Simulation summary

amorphous multicomponent oxide with In, Ga and Zn cations in a mole ratio of 1:3:2, O atom (bonded to 2 Ga and 1 Zn; 3.61 Å from the defect) at interstitial H (charge -1; as H on metal; nearest metals Ga at 1.5 Å, Zn at 2.6 Å, Ga at 3.0 Å, Ga at 3.0 Å and Ga at 3.1 Å) by r2SCAN (remark: not checked against measurements; a learned potential made the glass; usually not the lowest form at this charge; without the cell's charged background, about 0.2 eV higher per unit of positive charge; with the core hole its sign may differ) -> O 1s binding energy shift in the initial-state approximation, relative to the O mean in the pristine film 0.19 eV, initial-state contribution to the O 1s binding energy shift, referenced to the same atom with no defect present -0.05 eV
amorphous Si4O5N2, reaction Si-N + HF → Si-F + H-N of one molecule with one Si-N bond, at one 1.62 Å bond picked for a low transition state, with the attacked Si bonded to 4 N, and the leaving N to 2 Si at an angle of 142° to the bond by r²SCAN+rVV10 (remark: a learned potential made the glass; the attacked bond doesn't fully break) -> zero-point correction to ETS, with the free gas and the empty glass as reference -0.02 eV, ZPE-corrected minus uncorrected reaction energy (both measured from the free gas and the empty glass) 0.13 eV
amorphous In-Ga-Zn oxide (In:Ga:Zn = 2:1:1), In atom (bonded to 5 O; 3.50 Å from the defect) at an O vacancy holding two H (charge 0; as two H on metals; the missing O was bonded to 2 In and 2 Zn; nearest metals Zn at 2.0 Å, In at 2.1 Å, In at 2.2 Å, Zn at 2.5 Å and Zn at 3.4 Å) by HSE06 on r²SCAN geometries (remark: such values missed their lab check, which had only other elements; a learned potential made the glass; the sign means little, as η is near 1) -> QCC C_Q for In-115 -174 MHz
elemental silicon (Si), interstitial O atom next to an interstitial F atom, lowest-energy configuration for each charge state by r2SCAN -> lowest diagonal component of the elastic dipole tensor in its principal axes, for charge state -1 and a Fermi level at the valence band edge (positive if it swells the crystal) 2.6 eV, elastic dipole tensor, middle principal component, q = -1, EF at VBM, positive if the defect expands the lattice 5.0 eV, P_max(q = -1, EF = E_VBM), largest eigenvalue of the elastic dipole tensor (positive = expansion) 18.5 eV
Cl at an Al site of the [-111] Σ7 (321) symmetric tilt grain boundary in RuAl with the CsCl structure, most favorable segregation site, 1 solute per 1.00 nm² by r2SCAN -> nearest Ru neighbor distance of the Cl solute 2.31 angstrom, nearest Al neighbor distance of the Cl solute 2.75 angstrom, Bader charge of the Cl solute -0.61 e, Voronoi atomic volume of segregated Cl 14.1 Å3
CHCC(ads) on Cu(111) by rev-vdW-DF2 -> net QTAIM charge on the adsorbate -0.93 e, work function shift on adsorption at 1 adsorbate per 0.9 nm² -0.10 eV, highest harmonic wavenumber of the adsorbate 3060 1/cm
gas-phase reaction HfCp2Cl2 + HOSiH2OSiH2OH → Hf(OSiH2OSiH2OH)Cp2Cl + HCl, path: proton relay through the neighboring OH; second reactant: a molecular model of a pair of neighbouring silanols; surface modeled: silica by transition-state theory with Eckart tunneling on ωB97M-V//ωB97X-D3(BJ) (remark: not checked against measurements; the direct proton transfer may be lower) -> log10 of the high-pressure-limit rate constant (cm³ molecule⁻¹ s⁻¹) at 100 °C -19.6, log10 of the high-pressure-limit rate constant (cm³ molecule⁻¹ s⁻¹) at 200 °C -19.2, log10 of the high-pressure-limit rate constant (cm³ molecule⁻¹ s⁻¹) at 300 °C -18.9, log10 of the high-pressure-limit rate constant (cm³ molecule⁻¹ s⁻¹) at 400 °C -18.7
bare Si(001)-2×1 surface with one As atom buried just below the reaction site, reaction SiH4(g) → SiH3* + H* (dissociative adsorption) at the two atoms of one dimer (bare Si and bare Si), cell cross-section 2.36 nm² parallel to the surface by transition-state theory on rev-vdW-DF2//r²SCAN+rVV10 (remark: r2SCAN+rVV10 missed its lab check on barriers) -> log10 of the rate coefficient in s⁻¹ for crossing the barrier out of the adsorbed state at 800 °C 10.4
1L CuInP2S6 (CuInP2S6 structure type), lowest form kept from a search in a 1×2 cell, on the polar form's lattice, space group P21 by r²SCAN+rVV10 (remark: not checked against measurements; only roughly relaxed, and may have returned to the polar or another known form) -> relative energy with respect to the polar structure -37 meV per 10-atom cell, magnitude of the electrostatic potential step across it 0.000 V, out-of-plane distance Δz between the two surface atomic planes 3.66 angstrom
reaction Rh(hfac)* + H* → Rh* + Hhfac* on Rh(111), Hhfac: hexafluoroacetylacetone (enol), hfac: hexafluoroacetylacetonate by optB88-vdW//rev-vdW-DF2 (remark: the same calculation in rev-vdW-DF2 missed its lab check; the saddle is only one stage's, and another may be higher; DFT didn't follow the whole path) -> ΔE‡ from the separately adsorbed reactants 0.92 eV
Ru(10-10) (clean surface), reaction aniline → NHPh* + H* (by N-H scission), cell footprint 0.92 nm² by RPBE//r²SCAN+rVV10 (remark: r2SCAN+rVV10 missed its lab check on barriers; its electronic state is in doubt; r2SCAN+rVV10's magnetism here may be an artefact) -> ΔE‡ (from the adsorbed state) 0.90 eV, ΔETS (vs. separated reactants) 0.13 eV
Σ83(119)[1-10] symmetric tilt grain boundary in fcc iridium by RPBE (remark: not checked against measurements) -> work of separation per unit area 3.79 J m-2
the aqueous cleavage of the Hf-O bond of Hf(OH)3-OY(OH)2(H2O) (a cluster model of doped or mixed HfO2) by HCl, 3 further explicit waters, etchant at 1 mol/L, its parts already together, a path on which the metal first binds the new group by PBE0-D3(BJ)/SMD//B3LYP-D4 (remark: this method missed its lab check; includes the metal's uptake of water; the metal may hold too few waters; forms with a further bridge, which can be much lower, were left out) -> G(reactant complex) − G(separated reactants) at 25 °C -126.3 kJ/mol, Gibbs free energy change at 25 °C from the separated reactants to transition state 1 (Hf-Cl bond-forming step) -105.6 kJ/mol, G(intermediate) − G(separated reactants) at 25 °C (bond intact, new non-aqua ligand on the metal) -132.5 kJ/mol, Gibbs free energy change ΔG on going from the separated reactants to the second TS (Hf–O scission) at 25 °C -71.2 kJ/mol, free energy of the product complex with respect to the isolated reactants at 25 °C -88.5 kJ/mol
wurtzite AlN with Mg on 16.7% of the cation sites and Hf on 16.7% of the cation sites, (0001) film at -1% biaxial strain, one quasi-random Al32Mg8Hf8N48 cell, single domain by r²SCAN+rVV10 (remark: not checked against measurements) -> 33 component of the piezoelectric stress tensor e 2.06 C/m², 31 component of the piezoelectric stress tensor e -0.71 C/m², 15 component of the piezoelectric stress tensor e -0.36 C/m², effective piezoelectric stress coefficient e31,f of a clamped film -1.69 C/m²
V_O defect in the interface region of a-HfO2 on a-InGaZn4O7, 0.6 Å into the amorphous InGaZn4O7 from interface 1, total charge +1, reaction: H in the O vacancy → the vacancy + H on a nearby anion by r²SCAN + harmonic transition-state theory (remark: one path at one site in one model; only H's modes are counted; no tunnelling; not checked against measurements) -> kH/kD for the forward reaction at 125 °C 2.3, kH/kD for the forward reaction at 400 °C 1.8
polar orthorhombic (Pca21) ZrO2 with Gd on 6.25% of the cation sites and Ta on 6.25% of the cation sites, stress-free, one quasi-random Zr28Gd2Ta2O64 cell, uniform polarization reversal with the polar and spacer layers swapping roles by r²SCAN+rVV10 -> mean anion displacement relative to the cations 0.575 angstrom, path-averaged effective charge of an anion -1.97 e
single gas-phase pair of neutral Na and Sr atoms, lowest electronic state identified by scalar-relativistic r²SCAN -> HOMO energy at 1.8 Å -2.50 eV, HOMO energy at 2 Å -2.55 eV, HOMO energy at 2.2 Å -2.51 eV, HOMO energy at 2.4 Å -2.41 eV, HOMO energy at 2.6 Å -2.74 eV, HOMO energy at 2.8 Å -2.73 eV
the gas-phase dissociative ionization e⁻ + ZnCl2(OH2) → ZnCl(OH2) + Cl⁺ + 2 e⁻ by B2GP-PLYP-D3(BJ)//ωB97X-D3(BJ) (remark: not checked against measurements) -> thermodynamic threshold energy at 0 K 17.39 eV
the aqueous cleavage of the Si-Si bond of SiHF-Si on an edge of a ten-atom cage cut from silicon and capped with H, as on a (100) face (a cluster model of silicon) by HF2⁻, 3 further explicit waters, etchant at 1 mol/L, associative path by ωB97M-V/SMD//B3LYP-D4 (remark: this method missed its lab check) -> E_elec(RC) rel. to isolated reactants -41.4 kJ/mol, electronic energy change on forming the intermediate adduct from the isolated reactants -53.1 kJ/mol, electronic energy of the second transition state relative to the separated reactants (Si-F forms, Si-Si breaks and 2 H transfers) -7.2 kJ/mol, ΔE_elec of the product complex vs. separated reactants -158.2 kJ/mol
amorphous In-Ga-Zn oxide (In:Ga:Zn = 5:1:3), O atom (bonded to 2 In and 1 Ga; 3.88 Å from the defect) at interstitial H (charge +1; as a hydroxyl; nearest metals In at 2.5 Å, In at 2.5 Å, In at 3.0 Å, In at 3.0 Å and In at 3.0 Å) by LAK on r²SCAN geometries (remark: such values missed their lab check; a learned potential made the glass; the sign means little, as η is near 1) -> oxygen-17 quadrupolar coupling C_Q -4.14 MHz
wurtzite AlN (space group P63mc), Si migration by the interstitial mechanism, path: the lowest for long-range travel within one plane, charge +4 by HSE06 (remark: depends on the cell's size; a rival form or path lies close; not checked against measurements) -> lowest principal value of the elastic dipole difference, saddle point minus orientation-averaged ground state (positive = expansive) 7.0 eV, ΔP2 (ΔP1 ≤ ΔP2 ≤ ΔP3), principal values of the saddle-point elastic dipole minus the orientation-averaged ground-state dipole, positive = expansive 7.8 eV, largest eigenvalue of ΔPij = Pij(saddle) − ⟨Pij(ground state)⟩ averaged over orientations (positive for lattice expansion) 16.5 eV
amorphous HfO2 with 6.7 OH per nm², surface Hf atom (bonded to 6 O, and to O of the adsorbate; 3.2 Å below the adsorbate-free surface's top heavy atom) beside intact adsorbed acetic acid, coverage 0.84 per nm² by PBEsol ΔSCF on r²SCAN+rVV10 geometries (remark: its lab check passed, but had no case like this; one small patch, and a learned potential made the glass; its calibration, in a metal, may not carry over; less sure for a transition metal in a compound) -> BE(Hf 4f7/2) relative to E_vac of the surface prior to adsorption (single-line experimental calibration) 20.55 eV
gas-phase ligand exchange Ni(EtCp)2 + AlH3 → NiH(EtCp) + AlH2(EtCp) by transition-state theory with Eckart tunneling on PW6B95-D3(BJ)//ωB97X-D3(BJ) (remark: not checked against measurements; in ωB97M-V at 300 °C it's limited by the products' separation, so only an upper bound; overstated, as the saddle lies below the reactants) -> log10 of the high-pressure-limit rate constant (cm³ molecule⁻¹ s⁻¹) at 100 °C -17.6, log10 of the high-pressure-limit rate constant (cm³ molecule⁻¹ s⁻¹) at 200 °C -15.2, log10 of the high-pressure-limit rate constant (cm³ molecule⁻¹ s⁻¹) at 300 °C -13.7, log10 of the high-pressure-limit rate constant (cm³ molecule⁻¹ s⁻¹) at 400 °C -13.2
amorphous multicomponent oxide with In, Ga and Zn cations in a mole ratio of 2:1:2, O atom (bonded to 3 Zn; 2.78 Å from the defect) at interstitial H (charge -1; as a hydroxyl; nearest metals In at 2.6 Å, In at 2.6 Å, Zn at 2.7 Å, Zn at 2.8 Å and Zn at 3.0 Å) by HSE06 on r²SCAN geometries (remark: such values missed their lab check; a learned potential made the glass; it may ionize in a larger cell; metals trap two of the electrons, and in HSE06 such forms are almost never as stable as charge +1; includes a lasting rearrangement of the glass) -> oxygen-17 quadrupolar coupling C_Q 3.29 MHz